Experimentally, HgSe (F-43m) has a refractive index of 3.46 (at 589 nm). Within HSE06+D3(BJ), cinnabar-type mercury(II) selenide is found to have an onset of the high-absorption region (α ≥ 10/μm) of 2.667 eV, a reflectivity at 589 nm of 31.37 %, a refractive index at 589 nm of 3.541, an extinction coefficient at 589 nm of 0.133, a refractive index at 193 nm of 1.232 and an extinction coefficient at 193 nm of 2.075.

Within HLE17, B4BiAsSb2 (Amm2, no. 38) (under biaxial strain of -1.6% in the (001) plane) is found to have an onset of the high-absorption region (α ≥ 10/μm) of 2.611 eV, a reflectivity at 589 nm of 34.31 %, a refractive index at 589 nm of 3.824, an extinction coefficient at 589 nm of 0.114, a refractive index at 193 nm of 1.830 and an extinction coefficient at 193 nm of 3.104.

Within MS1, CP2OSe2 (P2_12_12_1, no. 19) is found to have an onset of the high-absorption region (α ≥ 10/μm) of 1.435 eV, a reflectivity at 589 nm of 19.67 %, a refractive index at 589 nm of 2.346, an extinction coefficient at 589 nm of 0.697, a refractive index at 193 nm of 1.919 and an extinction coefficient at 193 nm of 1.018.

Within r²SCAN, K2CdGeSe4 (I-4) is found to have an onset of the high-absorption region (α ≥ 10/μm) of 2.750 eV, a reflectivity at 589 nm of 19.99 %, a refractive index at 589 nm of 2.617, an extinction coefficient at 589 nm of 0.036, a refractive index at 193 nm of 1.990 and an extinction coefficient at 193 nm of 1.494.

Within B3LYP, Pb4HgSeTe4 (I4/mmm, no. 139) is found to have an onset of the high-absorption region (α ≥ 10/μm) of 1.795 eV, a reflectivity at 589 nm of 53.90 %, an extinction coefficient at 589 nm of 1.928, a refractive index at 193 nm of 1.005 and an extinction coefficient at 193 nm of 1.647.

Experiment gives TiZrO4 (Pbcn) a refractive index of 2.2 (film, at 500 nm). titanium zirconium oxide (TiZrO4) (C2/m, no. 12) (uniaxial [001] strain of +1.5%) was studied in HSE, where its onset of the high-absorption region (α ≥ 10/μm) equals 5.037 eV, its reflectivity at 589 nm equals 12.83 %, its refractive index at 589 nm equals 2.116, its extinction coefficient at 589 nm equals 0.000, its refractive index at 193 nm equals 2.182 and its extinction coefficient at 193 nm equals 1.285.

Within BEEF-vdW, LuSeH (P-6m2, no. 187) is found to have an onset of the high-absorption region (α ≥ 10/μm) of 3.118 eV, a reflectivity at 589 nm of 29.90 %, a refractive index at 589 nm of 3.413, an extinction coefficient at 589 nm of 0.044, a refractive index at 193 nm of 1.937 and an extinction coefficient at 193 nm of 2.382.

MgLi2SiS4 (I-42m, no. 121) was studied in LDA, where its onset of the high-absorption region (α ≥ 10/μm) equals 4.090 eV, its reflectivity at 589 nm equals 16.28 %, its refractive index at 589 nm equals 2.353, its extinction coefficient at 589 nm equals 0.000, its refractive index at 193 nm equals 2.410 and its extinction coefficient at 193 nm equals 1.283.

sodium silver antimonide (Na3Ag3Sb2) (R-3m, no. 166) was studied in evGW@r2SCAN, where its onset of the high-absorption region (α ≥ 10/μm) equals 1.268 eV, its reflectivity at 589 nm equals 49.79 %, its refractive index at 589 nm equals 4.378, its extinction coefficient at 589 nm equals 2.439, its refractive index at 193 nm equals 0.910 and its extinction coefficient at 193 nm equals 1.612.

CsMgBiCl6 (P312) (at 3 GPa) was studied in GGA-PBEsol, where its onset of the high-absorption region (α ≥ 10/μm) equals 3.994 eV, its reflectivity at 589 nm equals 12.44 %, its refractive index at 589 nm equals 2.090, its extinction coefficient at 589 nm equals 0.000, its refractive index at 193 nm equals 1.478 and its extinction coefficient at 193 nm equals 0.677.

beryllium cadmium mercury sulfide (BeCd2HgS4) (I-42m, no. 121) was studied in r²SCAN, where its onset of the high-absorption region (α ≥ 10/μm) equals 2.822 eV, its reflectivity at 589 nm equals 21.90 %, its refractive index at 589 nm equals 2.738, its extinction coefficient at 589 nm equals 0.222, its refractive index at 193 nm equals 2.465 and its extinction coefficient at 193 nm equals 1.636.

AlAsSiS (P3m1) (+1% biaxial strain in the (0001) plane) was studied in rMGGAC, where its onset of the high-absorption region (α ≥ 10/μm) equals 3.161 eV, its reflectivity at 589 nm equals 22.54 %, its refractive index at 589 nm equals 2.808, its extinction coefficient at 589 nm equals 0.000, its refractive index at 193 nm equals 2.187 and its extinction coefficient at 193 nm equals 1.731.

cubic perovskite lanthanum gallium oxide was studied in r²SCAN, where its onset of the high-absorption region (α ≥ 10/μm) equals 4.696 eV, its reflectivity at 589 nm equals 14.22 %, its refractive index at 589 nm equals 2.211, its extinction coefficient at 589 nm equals 0.000, its refractive index at 193 nm equals 2.549 and its extinction coefficient at 193 nm equals 0.674.

Within GGA-PBEsol, Na2TeF6 (P312, no. 149) is found to have an onset of the high-absorption region (α ≥ 10/μm) of 4.007 eV, a reflectivity at 589 nm of 6.763 %, a refractive index at 589 nm of 1.703, an extinction coefficient at 589 nm of 0.000, a refractive index at 193 nm of 1.683 and an extinction coefficient at 193 nm of 0.116.

barium strontium thallium iodide (BaSrTl2I6) (R3, no. 146) (uniaxial [0001] strain of +3%) was studied in PBE0, where its onset of the high-absorption region (α ≥ 10/μm) equals 5.160 eV, its reflectivity at 589 nm equals 9.984 %, its refractive index at 589 nm equals 1.924, its extinction coefficient at 589 nm equals 0.000, its refractive index at 193 nm equals 2.260 and its extinction coefficient at 193 nm equals 1.463.

magnesium lead selenide (MgPb5Se6) (R32, no. 155) was studied in MGGAC, where its onset of the high-absorption region (α ≥ 10/μm) equals 2.460 eV, its reflectivity at 589 nm equals 30.37 %, its refractive index at 589 nm equals 3.438, its extinction coefficient at 589 nm equals 0.235, its refractive index at 193 nm equals 1.058 and its extinction coefficient at 193 nm equals 1.687.

Within evGW0@r2SCAN, gallium niobium fluoride (GaNbF8) (Cmmm, no. 65) is found to have an onset of the high-absorption region (α ≥ 10/μm) of 9.438 eV, a reflectivity at 589 nm of 3.713 %, a refractive index at 589 nm of 1.477, an extinction coefficient at 589 nm of 0.000, a refractive index at 193 nm of 1.558 and an extinction coefficient at 193 nm of 0.000.

Zn2Cd2SSe2Te (Amm2, no. 38) was studied in GGA-PBEsol, where its onset of the high-absorption region (α ≥ 10/μm) equals 2.409 eV, its reflectivity at 589 nm equals 26.76 %, its refractive index at 589 nm equals 3.119, its extinction coefficient at 589 nm equals 0.261, its refractive index at 193 nm equals 2.054 and its extinction coefficient at 193 nm equals 2.081.

α-dimagnesium tricarbide (under 12 GPa) was studied in GGA-PBEsol, where its onset of the high-absorption region (α ≥ 10/μm) equals 3.022 eV, its reflectivity at 589 nm equals 24.02 %, its refractive index at 589 nm equals 2.923, its extinction coefficient at 589 nm equals 0.000, its refractive index at 193 nm equals 1.633 and its extinction coefficient at 193 nm equals 0.825.

Within GGA-PBEsol, magnesium zirconium titanium oxide (Mg2ZrTiO6) (R3, no. 146) is found to have an onset of the high-absorption region (α ≥ 10/μm) of 3.790 eV, a reflectivity at 589 nm of 16.33 %, a refractive index at 589 nm of 2.356, an extinction coefficient at 589 nm of 0.000, a refractive index at 193 nm of 2.108 and an extinction coefficient at 193 nm of 1.170.

MgTe (F-43m) was studied in mBJ, where its onset of the high-absorption region (α ≥ 10/μm) equals 4.277 eV, its reflectivity at 589 nm equals 15.88 %, its refractive index at 589 nm equals 2.325, its extinction coefficient at 589 nm equals 0.000, its refractive index at 193 nm equals 2.313 and its extinction coefficient at 193 nm equals 2.092.

Within HSE, LuInC3N6 (R3, no. 146) is found to have an onset of the high-absorption region (α ≥ 10/μm) of 4.659 eV, a reflectivity at 589 nm of 10.21 %, a refractive index at 589 nm of 1.939, an extinction coefficient at 589 nm of 0.000, a refractive index at 193 nm of 1.939 and an extinction coefficient at 193 nm of 1.061.

Within r2SCAN+D3(BJ), monogermane (I-43m, no. 217) is found to have an onset of the high-absorption region (α ≥ 10/μm) of 6.907 eV, a reflectivity at 589 nm of 5.950 %, a refractive index at 589 nm of 1.645, an extinction coefficient at 589 nm of 0.000, a refractive index at 193 nm of 2.265 and an extinction coefficient at 193 nm of 0.000.

CuAlSnSe4 (Imma) was studied in GGA-PBEsol, where its onset of the high-absorption region (α ≥ 10/μm) equals 1.323 eV, its reflectivity at 589 nm equals 33.34 %, its refractive index at 589 nm equals 3.592, its extinction coefficient at 589 nm equals 0.684, its refractive index at 193 nm equals 1.796 and its extinction coefficient at 193 nm equals 2.223.